Calculated properties

compound, symmetry, system, theory, remark, result
tetragonal CuZnCr₄S₈, I-4m2, "neutral copper-on-chromium antisite, 28 atoms per supercell", PBEsol+DMFT, -, largest lasting magnetic moment of any d shell in the paramagnetic regime 2.985 μ_B; largest instantaneous d-shell moment m_inst 3.236 μ_B
monoclinic In₄NP₂As, Cm, -, r²SCAN+rVV10, -, formation energy -0.2 eV/atom
IrPt2Al4, C2/m, -, r²SCAN+rVV10, -, computed energy gap 0.0 eV
LiTl2TiCl6, R-3, "(10-10) surface, 6.0 Å film", LDA, -, magnetic moment per atom 0.1 μB per atom
ScIn₄N₅, -, "(100) thin film, ~7 Å slab cut parallel to the {310} planes of the cubic parent structure", HSE06, -, ionization potential 4.7 eV
orthorhombic MgZrCo, Cmcm, "neutral cobalt vacancy, 36-atom supercell, elemental reference states", HSE06, doubtful: it includes the strain energy of another functional's geometry, E_form 0.8 eV
tetragonal Ba₂RhBiN, P4/mmm, "oxygen incorporated on the nitrogen sublattice, 1-in-6 replacement", r2SCAN, -, D(E) averaged from about 0.4 eV below to about 0.4 eV above E_F 0.396 states/eV per atom
hexagonal YAg₆Al₄, P-6m2, "cadmium incorporated on the silver sublattice (11-fold site), 1-in-18 replacement", rev-vdW-DF2, doubtful: it includes the strain energy of another functional's geometry, substitutional energy 0.2 eV